Calculated properties

With PBE, we obtain for the Tlᵢ (q = 0) defect in monoclinic TlTi₅Se₈ in C2/m (28-atom host supercell, chemical potentials taken from the elemental phases) a defect formation enthalpy ΔH_f of 1.89 eV.
Calculations on the Oᵢ (q = 0) defect in trigonal Ga₆P₅As in P3m1 (36-atom host supercell, chemical potentials taken from the elemental phases) with r2SCAN yield a defect formation enthalpy ΔH_f of -1.19 eV.
With PBE+D3(BJ), we obtain for the V(Ga) (q = 0) defect in cubic MgCdGa₄O₈ in F-43m (28-atom host supercell, chemical potentials taken from the elemental phases) (remark: doubtful: it includes the strain energy of another functional's geometry) a defect formation enthalpy ΔH_f of 9.13 eV.
Calculations on a neutral Bi vacancy in GeBiSbTe4 in R3m (28-atom cell, from the pure elements) with LDA (remark: doubtful: it includes the strain energy of another functional's geometry) yield a defect formation enthalpy ΔH_f of 2.26 eV.
Calculations on the V(Te) (q = 0) defect (next to 3 Ge and 3 Sb) in a sheet of GeSb₂Te₄ (28-atom host supercell, chemical potentials taken from the elemental phases) with MACE-MPA-0 (machine-learned potential) yield a defect formation enthalpy ΔH_f of 1.30 eV.
Calculations on the Nbᵢ (q = 0) defect in cubic Nb in Im-3m (32-atom host supercell, chemical potentials taken from the elemental phases) with EAM (force field) yield a defect formation enthalpy ΔH_f of 4.66 eV.
With PBEsol, we obtain for the Nb(Ti) (q = 0) defect (site 1 of 3) in monoclinic Ti₅NbN₆ in C2/m (36-atom host supercell, chemical potentials taken from the elemental phases) a defect formation enthalpy ΔH_f of 1.48 eV.
Calculations on the V(P) (q = 0) defect (site 2 of 5) in a sheet of Ge₅SiAsP₅ (36-atom host supercell, chemical potentials taken from the elemental phases) with MACE-MPA-0 (machine-learned potential) yield a defect formation enthalpy ΔH_f of 1.87 eV.